| Crystal | Space group | System | Functional | Remark | Result |
|---|---|---|---|---|---|
| monoclinic Pt$_{2}$CoNi | #12 | - | r2SCAN | without LO-TO splitting | highest zone-center phonon frequency 244 cm⁻¹ |
| triclinic Sc$_{3}$CuO$_{6}$ | #2 | on the lattice of Gd3CuO6 | M06-2X | - | theoretical band gap 5.14 eV |
| trigonal Ga$_{2}$B$_{4}$As$_{3}$Bi$_{3}$ | #156 | - | HSE06 | - | theoretical band gap 0.17 eV |
| orthorhombic ordered YIn$_{0.5}$Al$_{0.5}$ | #38 | - | MS1 | - | density of states within about 0.2 eV of the Fermi level 0.828 states/eV per atom |
| NaMgP | R-3m | on the lattice of NaMgAs | r2SCANh | - | theoretical band gap 2.34 eV |
| trigonal InMnGaF$_{6}$ | #149 | - | r2SCAN | - | formation energy -2.64 eV per atom |
| hexagonal Zr$_{4}$AuSnC$_{2}$ | #187 | - | r2SCAN+D3(BJ)+SOC | - | formation energy -0.88 eV per atom |
| trigonal LaCoPoO$_{6}$ | #149 | - | r2SCAN | - | lowest optical phonon at the zone centre (negative if imaginary) 115.0 cm⁻¹; mean electronic relative permittivity 5.820; long-wavelength refractive index (mean over directions) 2.413 |
| PbCdSn2Se4 | Pmmm | +1.12% shear strain between [100] and [010] | LDA | without LO-TO splitting | highest zone-center phonon frequency 148 cm⁻¹ |
| orthorhombic Ba$_{2}$Au$_{2}$Sn | #71 | -3% biaxial strain in the (100) plane | r2SCAN | without LO-TO splitting | highest zone-center phonon frequency 116 cm⁻¹ |
| orthorhombic CaSn$_{2}$Se$_{3}$ | #71 | - | HSE06 | - | volume 27.2 Å³ per atom |
| tetragonal Pd$_{5}$Cd | #123 | - | HSE06 | - | volume 15.7 Å³ per atom |